Ba$_2$Ag$_2$S$_3$O [No. 69] by HSE -> calculated band gap 0.00 eV
Ru$_2$CuAl$_3$ [No. 65] by rev-vdW-DF2 (remark: without LO-TO splitting) -> highest zone-center phonon 378 cm-1
ordered RuRh$_2$In$_{2.5}$Ga$_{0.5}$ [No. 107], uniaxial [110] strain of +3% by HSE -> calculated band gap 0.00 eV
Nb$_3$Au [No. 223], +1% (110) biaxial strain, out-of-plane dimension fixed by r²SCAN -> density of states within about 0.2 eV of the Fermi level 1.438 states/eV per atom, energy relative to the unstrained cell 4.719 meV/atom, mean in-plane stress, positive in tension 4.038 GPa